Calculated properties

* Si–N bond-breaking reaction between HF and Si(NHSiH$_3$)(OH)$_2$-NHSiH$_3$ (silicon nitride in the cluster approximation) under aqueous conditions, microsolvated by 3 extra waters, 1 mol/L etchant, associative route, not the most favorable path found: LC-ωPBE-D3(BJ)/SMD//B3LYP-D4 (remark: this method missed its lab check; rough, as a constrained structure stands in for a saddle; ωB97M-V's Si-N barriers are far below those from measured etch rates) Gibbs energy barrier at 25 °C (largest rise from the reactants or any minimum reached first) 54.2 kJ/mol
* cleavage of the In–N bond by aqueous HF$_2$⁻ in the In(OH)$_2$(H$_2$O)-NHIn(OH)$_2$(H$_2$O) cluster model of InN, microsolvated by 3 extra waters, 1 mol/L etchant, metal binds the entering ligand first: ωB97M-V/SMD//B3LYP-D4 (remark: this method missed its lab check; the metal has fewer neighbors than in many solids, so may react far more easily than its film; the metal may hold too few waters; ωB97M-V's barriers on metals are below measured ones; forms with a further bridge, which can be much lower, were left out) Gibbs energy barrier at 25 °C (largest rise from the reactants or any minimum reached first) 60.6 kJ/mol, log10 of the Eyring rate per bond in s⁻¹ (25 °C, 1 mol/L of etchant) 2.2
* the aqueous cleavage of the Zr-O bond of Zr(OH)3-OSi(OH)3 (a cluster model of a silicate of Zr) by H2O2 (keeping its O-O bond), 3 further explicit waters, etchant at 1 mol/L, a path on which the metal first binds the new group: LC-ωPBE-D3(BJ)/SMD//B3LYP-D4 (remark: this method missed its lab check; the metal has fewer neighbors than in many solids, so may react far more easily than its film; the metal may hold too few waters; ωB97M-V's barriers on metals are below measured ones; forms with a further bridge, which can be much lower, were left out) Gibbs energy barrier at 25 °C (largest rise from the reactants or any minimum reached first) 54.9 kJ/mol, log10 of the Eyring rate per bond in s⁻¹ (25 °C, 1 mol/L of etchant) 3.2
* H$_3$PO$_4$-assisted hydrolysis of the Si–N bond in the SiCN cluster model Si(OH)$_3$-N(CH$_3$)$_2$ in aqueous solution, 3 extra explicit H2O, [etchant] = 1 M, associative pathway: PBE0-D3(BJ)/SMD//B3LYP-D4 (remark: this method missed its lab check; ωB97M-V's Si-N barriers are far below those from measured etch rates) Gibbs energy barrier at 25 °C (largest rise from the reactants or any minimum reached first) 24.5 kJ/mol, log10 of the Eyring rate per bond in s⁻¹ (25 °C, 1 mol/L of etchant) 8.5
* aqueous oxidation of the Si-H bond of Si-H at a corner of a ten-atom cage cut from silicon and capped with H, as on a (111) face (a cluster model of silicon) by H2O2 with F⁻, 3 additional explicit water molecules, 1 M preassociated etchant, stepwise oxidation: ωB97M-V/SMD//B3LYP-D4 (remark: this method missed its lab check) Gibbs energy barrier at 25 °C (largest rise from the reactants or any minimum reached first) 132.1 kJ/mol, log10 of the Eyring rate per bond in s⁻¹ (25 °C, 1 mol/L of preassociated etchant) -10.4
* the aqueous cleavage of the Si-Si bond of Si(OH)3-SiH2CH3 (a cluster model of carbon-doped silicon) by HF, 3 further explicit waters, etchant at 1 mol/L, an alternative to the lowest path found, associative path: r2SCAN-D4/SMD//B3LYP-D4 (remark: this method missed its lab check) Gibbs energy barrier at 25 °C (largest rise from the reactants or any minimum reached first) 112.4 kJ/mol
* aqueous cleavage of the Si-O bond of Si(OH)3-OSO2OH (a cluster model of SiO2 in sulfuric acid) by H2PO4⁻, 3 extra explicit H2O, [etchant] = 1 M, associative pathway: ωB97M-V/C-PCM//B3LYP-D4 (remark: this method missed its lab check) Gibbs energy barrier at 25 °C (largest rise from the reactants or any minimum reached first) 33.0 kJ/mol, log10 of the Eyring rate per bond in s⁻¹ (25 °C, 1 mol/L of etchant) 7.0
* the aqueous cleavage of the Ga-N bond of GaCl2(H2O)-NHGa(OH)2(H2O) (a cluster model of GaN) by water, 3 further explicit waters, in pure water, hydrolysis: r2SCAN-D4/SMD//B3LYP-D4 (remark: this method missed its lab check; the metal has fewer neighbors than in many solids, so may react far more easily than its film; the metal may hold too few waters; ωB97M-V's barriers on metals are below measured ones; forms with a further bridge, which can be much lower, were left out) Gibbs energy barrier at 25 °C (largest rise from the reactants or any minimum reached first) 48.9 kJ/mol, log10 of the Eyring rate per bond in s⁻¹ (25 °C, in pure water) 4.2
* aqueous cleavage of the Si-O bond of the silicon oxynitride cluster model Si(NH$_2$)(OH)$_2$-OSiH$_3$ by HF$_2$⁻ with NH$_4$⁺, 3 additional explicit water molecules, 1 M preassociated etchant, associative pathway: r2SCAN-D4/SMD//B3LYP-D4 (remark: this method missed its lab check; probably overstates the barrier, as another protonated group would leave first; a lower path may exist) Gibbs energy barrier at 25 °C (largest rise from the reactants or any minimum reached first) 55.1 kJ/mol, log10 of the Eyring rate per bond in s⁻¹ (25 °C, 1 mol/L of preassociated etchant) 3.1